First-principles data

At the r2SCAN + T-matrix and Boltzmann transport level, a Te substitutional in germanium (N_defect = 1E+20 cm-3, zero defect charge) (remark: this method missed its lab check; sensitive to a small gap between the defect's levels) shows an average mass-only phonon-defect scattering rate at 0.5 THz of 0.0065 ns⁻¹, an average mass-only phonon-defect scattering rate at 1 THz of 0.13 ns⁻¹, an average mass-only phonon-defect scattering rate at 1.5 THz of 1.2 ns⁻¹, an average mass-only phonon-defect scattering rate at 2 THz of 13 ns⁻¹, an average mass-only phonon-defect scattering rate at 3 THz of 10 ns⁻¹ and an average mass-only phonon-defect scattering rate at 4 THz of 3.6 ns⁻¹.
At the r2SCAN+rVV10 level, Au_4 on fully CH3-terminated Si(111) (one CH3 on each top Si atom) (remark: this method missed its lab check; reactions weren't searched for, so a lower one may exist) shows an energy of the surface-bond-breaking configuration relative to the lowest-energy intact configuration of -1.68 eV.
According to r2SCAN+rVV10, a surface O atom (bonded to H and Zr; accepting an H bond from N; 0.4 Å above the adsorbate-free surface's top heavy atom) beside intact adsorbed BuNH2 on ZrO2(-111) (monoclinic, hydroxylated, bridging OH at 4.5 nm⁻²) (adsorbed at a surface density of 0.75 × 10¹⁴ per cm²) (remark: a bond of the surface opens) has a d(O–H) of 0.96 angstrom, a d(O–Zr) of 2.06 angstrom and a r(H···A) as hydrogen-bond acceptor from N–H of 1.89 angstrom.
According to HSE, Ru on the Ti site in tetragonal strontium titanium oxide (I4/mcm) (charge 0, spin 1, about C1 symmetry, nucleus: O with 1 Ti at 1.89 Å, 1 Ru at 2.00 Å and 3 Sr at 2.68 to 2.78 Å, 2.0 Å from the atom with the most spin) (remark: some of the distortion may be the host's own) has a ¹⁷O principal hyperfine coupling constant (smallest in magnitude) of 2.55 MHz, an intermediate-magnitude principal value of the ¹⁷O hyperfine tensor of 3.86 MHz, a ¹⁷O HFC principal value A_ii (greatest in magnitude) of -5.41 MHz and a core-polarization contribution to the ¹⁷O isotropic hyperfine coupling constant of 1.51 MHz.
According to rev-vdW-DF2, a bilayer of GaSe-type GaInSe2 (Se-In-Ga-Se from the bottom) on GaSe-type GaInSe2 (Se-Ga-In-Se from the bottom) midway between AbbA BaaB and AbbA CbbC stacking (sites lettered from the bottom, anions in capitals) (remark: not checked against measurements; sensitive to the choice of valence shells) has a ΔE w.r.t. AbbA BaaB stacking of 14.53 meV per unit cell and a vdW gap d_vdW (atomic plane to atomic plane) of 3.202 angstrom.
According to HSE, Mg on Al's site next to Zr on Al's site in wurtzite AlN (P63mc) (charge -1, spin 1/2, about Cs symmetry, nucleus: Al with 4 N at 1.83 to 1.90 Å, 3.13 Å from the atom with the most spin, mean of 2 alike) (remark: the isotropic part lacks core polarization) has an isotropic ²⁷Al HFCC of 6.36 MHz and an axial part b of the aluminum-27 hyperfine interaction (A∥ = A_iso + 2b) of 1.05 MHz.
According to LAK on r2SCAN geometries, a Zn atom (bonded to 4 O; 2.19 Å from the defect) at an O vacancy (charge +2; the missing O was bonded to 4 Zn; nearest metals Zn at 1.9 Å, Zn at 2.0 Å, Zn at 2.2 Å, Zn at 2.5 Å and Zn at 3.4 Å) in amorphous In-Ga-Zn oxide (In:Ga:Zn = 1:1:4) (remark: such values missed their lab check; a learned potential made the glass; includes a lasting rearrangement of the glass) has a C_Q(⁶⁷Zn) of 31.7 MHz.
At the LAK on r2SCAN geometries level, an O atom (bonded to 3 In and 1 Zn; 3.90 Å from the defect) at an O vacancy holding two H (charge 0; as two H on metals; the missing O was bonded to 3 In; nearest metals In at 1.8 Å, In at 2.2 Å, In at 2.3 Å, In at 3.1 Å and In at 3.3 Å) in amorphous In-Zn-O with In:Zn = 5:1 (remark: such values missed their lab check; a learned potential made the glass; includes a lasting rearrangement of the glass) shows a C_Q (e²qQ/h) of ¹⁷O of -3.92 MHz.
At the r²SCAN level, interstitial H in amorphous In-W oxide (In:W = 5:1) (charge -1, with H bonded to In at 1.88 Å, In at 2.16 Å, In at 2.35 Å, and 2.50 Å from the nearest O) (remark: a learned potential made the glass; this method's wavenumbers just missed their lab check) shows a highest harmonic vibrational frequency of H of 1255 cm⁻¹ and a Bader charge on H of -0.47 e.
According to PBE0-D3(BJ)//ωB97X-D3(BJ), the gas-phase dissociation W(CO)4(NCMe) → W(CO)3(NCMe) + CO (NCMe: acetonitrile) (remark: not checked against measurements) has a bond dissociation energy at 0 K of 1.99 eV.
At the r2SCAN+rVV10 on rev-vdW-DF2 geometries level, an ordered monolayer of the carboxylic acid C13H10O2 (R-COOH → RCOO* + ½ H2, R = biphenyl-4-yl) on pristine (110) facet of Ta (2-molecule cell, 4.35 molecules/nm²) (remark: not checked against measurements; a carboxylate has bent over, and binds through its carbon too) shows a SAM formation energy per molecule vs the unfunctionalized surface and gas-phase precursor (negative if exothermic) of -4.36 eV.
At the LDA on r2SCAN+rVV10 geometries level, a freestanding (001)-oriented antipolar Pbca Hf0.5Zr0.5O2 thin film with a thickness of 6 cation layers (Miller indices referred to a 10.0 × 5.2 × 5.1 Å cell, alternating Hf and Zr planes, 5 H2O adsorbed per 53 Å² cell on each surface) (remark: the same calculation in r2SCAN+rVV10 missed its lab check; the bare film is only metastable) shows a ΔE per adsorbed H2O with respect to the clean film (negative when adsorption is favored) of -1.916 eV.
According to HSE06 ΔSCF on r2SCAN geometries, an O atom (neighbours Ga at 1.86 Å (which has 4 O), In at 2.07 Å (6 O), In at 2.09 Å (6 O); 2.92 Å from the defect) at an O vacancy (charge +2; the missing O was bonded to 4 In; nearest metals In at 2.5 Å, In at 2.6 Å, In at 2.7 Å, In at 2.8 Å and Ga at 2.9 Å) in amorphous In-Ga-O with In:Ga = 3:1 (remark: not checked against measurements; a learned potential made the glass; without the cell's charged background, about 0.2 eV higher per unit of positive charge) has an O 1s binding energy relative to the average for oxygen in the defect-free film of -0.10 eV.
According to r²SCAN, a H interstitial next to Sn on the Hf site in monoclinic hafnium dioxide (total spin moment of 1 μB in the 0 charge state and 0 μB in the -1 charge state, with a metastable structure in the -1 charge state) (remark: one charge is never the lowest (negative U)) has a configuration coordinate displacement ΔQ for the 0/-1 transition of 1.92 amu^½ Å and a ΔR_max between charge states 0 and -1 of 0.17 angstrom.
According to r2SCAN+rVV10, the reaction N2(g) → N2* (addition to dangling bonds; one N atom bonds to each site) at the two atoms of one dimer (bare Si and bare Si) on otherwise H-covered 3C-SiC(001)-2×1 (1.52 nm² cell) has a zero-point vibrational energy (ZPVE) correction to the reaction energy of the product relative to the separated reactants of 0.07 eV.
According to r2SCAN ΔSCF on HSE06 geometries, an O atom (bonded to 2 Si at 1.63 Å with an angle of 151°; 6.0 Å from the defect's centre; 5.0 Å into the amorphous SiO2 from the other interface) at interstitial H (charge +1; 4.7 Å into the amorphous SiO2 from the interface) in a stack of SiO2 on Si(001), 1.5% biaxial tensile strain (remark: atoms' shifts narrowly missed their lab check; one small model of the interface) has an O 1s core-electron binding energy shift (ΔCEBE), zeroed at the interior average of the amorphous SiO2 film without the defect of 0.56 eV.
According to RPBE//r2SCAN+rVV10, the etch step CH3F(g) → CH3 (on 1 O) + F (on 1 Ti), with the surface's Ti-O parted (CH3F breaking its C-F bond) on bare anatase TiO2(001) (1.28 nm² cell) (remark: not checked against measurements; a higher saddle may lie on the way; the saddle covers only a later part of the step; the surface is metastable, as it has a lower form) has an E_a from the adsorbed state of 1.27 eV and an energy of the transition state relative to the isolated reactants of 1.06 eV.
According to r²SCAN, an O atom (bonded to 3 In and 1 Ga; 3.11 Å from the defect) at interstitial H (charge -1; as a hydroxyl; nearest metals In at 2.5 Å, In at 2.6 Å, In at 2.7 Å, In at 2.7 Å and In at 3.0 Å) in a-In–Ga–Zn–O with cation ratio In:Ga:Zn = 10:1:1 (remark: such values missed their lab check; a learned potential made the glass; it may ionize in a larger cell; metals trap two of the electrons, and in HSE06 such forms are almost never as stable as charge +1; includes a lasting rearrangement of the glass) has a C_Q (e²qQ/h) of ¹⁷O of -2.34 MHz and a η (EFG) of 0.21.
At the HSE06 on r2SCAN geometries level, an O atom (of a hydroxyl; neighbours In at 2.12 Å (which has 6 O), In at 2.25 Å (5 O), In at 2.61 Å (6 O); H at 0.978 Å; 0.98 Å from the defect) at an O vacancy holding two H (charge +2; as one H on metal and a hydroxyl; the missing O was bonded to 1 In and 2 Ga; nearest metals Ga at 1.9 Å, Ga at 2.2 Å, In at 2.8 Å, In at 3.4 Å and In at 3.5 Å) in a-In–Ga–Zn–O with cation ratio In:Ga:Zn = 3:1:1 (remark: such values missed their lab check; a learned potential made the glass) shows a C_Q (e²qQ/h) of ¹⁷O of -5.18 MHz and a η (EFG) of 0.37.
At the RPBE level, Zr diffusion in bulk hcp Ru (remark: the same calculation in r2SCAN missed its lab check) shows an activation energy of diffusion, E_a, with any defect formation energy included of 4.43 eV.
According to BEEF-vdW on rescaled rev-vdW-DF2 geometries, atomic B on the Si-terminated tetragonal WSi2(112) surface (1.2 B atoms/nm², most stable site) (remark: the same calculation in rev-vdW-DF2 missed its lab check on pure metals; metastable, as a structure with a displaced host atom lies lower) has an adsorption energy of B relative to gas-phase BH3 − 3/2 H2 (negative = exothermic) of 0.31 eV.
At the LDA + Kubo-Greenwood on PBEsol geometries level, randomly distributed O interstitials in trinickel aluminide (Pm-3m) (2.9 defects per 100 lattice sites, initialized ferromagnetically, no phonons, orientationally averaged, Mott two-current model without spin mixing) (remark: not checked against measurements; spin mixing could raise it; any ferromagnetism of this host is weak, and may not be real) shows a residual (zero-temperature) resistivity of 77.8 micro-ohm cm and a residual resistivity per unit defect concentration of 27 μΩ cm per % of sites.
According to LAK on r2SCAN geometries, an O atom (bonded to 2 Ga and 2 Zn at 1.88 to 2.26 Å) in amorphous Ga-Zn-O with Ga:Zn = 2:1 (sample 6, generated by quenching, no defect introduced) (remark: such values missed their lab check; a learned potential made the glass) has a C_Q (e²qQ/h) of ¹⁷O of 2.36 MHz.
According to optB88-vdW//rev-vdW-DF2, the reaction Ti(HN(CH3)2)(N(CH3)2)2Cp(NH)* → Ti(N(CH3)2)2Cp(NH)* + HN(CH3)2* on N/Ti-terminated TiN(100) (remark: the same calculation in rev-vdW-DF2 missed its lab check; only an estimate, as no saddle converged) has an activation energy from the adsorbed reactant of 0.24 eV.
At the r2SCAN+rVV10 level, an unsupported (101) thin film of I41/amd anatase TiO2 with a thickness of 6 metal-atom layers (2×1 lateral cell (39 Å²), no adsorbates, 1 substitutional Hf at Ti sites, dopants in the film centre) (remark: not checked against measurements) shows a mean change on doping in the bond vectors of cation layer 1, counted from the surface, mean of both faces of 0.01 angstrom, a mean change on doping in the bond vectors of cation layer 2, counted from the surface, mean of both faces of 0.01 angstrom and a mean change on doping in the bond vectors of cation layer 3, counted from the surface, mean of both faces of 0.06 angstrom.
At the r2SCAN+rVV10 level, tetragonal HfO2 (P42/nmc) doped with carbon on 3.12% of the anion sites, charge-balanced by oxygen vacancies on 3.12% of the O sites (relaxed lattice, Hf32C2O60 simulation cell) (remark: this method missed its lab check; the tetragonal cell is distorted, and is tetragonal only on average) shows a ΔE relative to the polar Pca2_1 phase of -15.4 meV per formula unit.
At the r2SCAN+rVV10 level, Hf0.5Zr0.5O2:N,F in the polar Pca21 orthorhombic phase, 3.12% N and 3.12% F anion-site substitution (stress-free boundary conditions, one quasirandom Hf16Zr16O60N2F2 simulation cell, whole-cell polarization switching that swaps polar and spacer layers) shows a mean anion displacement relative to the cations of 0.539 angstrom and an effective charge of an anion over its travel of -1.94 e.
According to HSE, Ti on the Si site next to P on the Si site in beta-silicon nitride (charge 0, spin 1/2, about C1 symmetry, nucleus: Si with 4 N at 1.67 to 1.76 Å, 2.95 Å from the atom with the most spin) has a ∫(ρ↑ − ρ↓) dV over the atom's Voronoi cell of 0.005 electrons, a N_s↑ − N_s↓ in the atom's PAW sphere of 0.002 electrons, a l = 1 component of the spin population in the atom's PAW sphere of 0.002 electrons and a d-projected spin magnetization within the atom's PAW sphere of 0.002 electrons.
At the HSE06 on r2SCAN geometries level, an O atom (bonded to 3 In; 3.92 Å from the defect) at interstitial H (charge -1; as H on metal; nearest metals Ga at 1.7 Å, In at 1.9 Å, Ga at 3.0 Å, In at 3.2 Å and In at 3.4 Å) in amorphous In-Ga-O with In:Ga = 2:1 (remark: such values missed their lab check; a learned potential made the glass; the structure isn't a minimum in HSE06; usually not the lowest form at this charge) shows a C_Q (e²qQ/h) of ¹⁷O of 2.85 MHz.
At the harmonic transition-state theory on r2SCAN+rVV10//rev-vdW-DF2 level, the reaction Ir(CH2CHCHCH2)(Cp)* → Ir(cyclo[CCHCHCHCH])(CH2CHCHCH2)* + H* on Ir(111) precovered with 5.6 CO per nm² (1.61 nm² cell) (remark: the same calculation in rev-vdW-DF2 missed its lab check on clean surfaces' barriers; the barrier may be too low, as DFT didn't follow the whole path; may be too fast, as any rise to the separated fragments isn't counted) shows a log10 of the forward rate constant in s⁻¹ at 200 °C of 11.3, a log10 of the forward rate constant in s⁻¹ at 300 °C of 11.6 and a log10 of the forward rate constant in s⁻¹ at 400 °C of 11.8.
At the HSE06-D3(BJ)//r2SCAN+rVV10 with a ωB97M-V cluster correction level, the reaction O-Al(OiPr)2* + H2O → O-Al(OH)(OiPr)* + iPrOH (co-reactant's ligand exchange; following O-H* + Al(OiPr)3 → O-Al(OiPr)2* + iPrOH; the grafted Al is bonded to one O and one OH of the surface) on α-cristobalite SiO2(101) surface with 4.9 single silanol groups/nm² (1.63 nm² surface cell) (remark: not checked against measurements) shows a reactant adsorption energy (negative if bound) of -0.95 eV, a net energy change from isolated reactants to isolated products of 1.18 eV, a ΔE_rxn from separated reactants to products still adsorbed on the surface of -0.80 eV and a volatile by-product desorption energy of 1.98 eV.
According to detailed balance with unit sticking on RPBE//rev-vdW-DF2, the cyclo[C(CO)CHCHCHCH] surface species on rhodium (100) (remark: the same calculation in rev-vdW-DF2 missed its lab check on binding energies) has a log10(k_des/s⁻¹) at 200 °C of -5.2, a log10(k_des/s⁻¹) at 300 °C of -1.1 and a log10(k_des/s⁻¹) at 400 °C of 1.8.